[hybrid DFT (HSE06)] monoclinic Na2PdO3 (C2/m, monoclinic): theoretical E_gap = 2.7 eV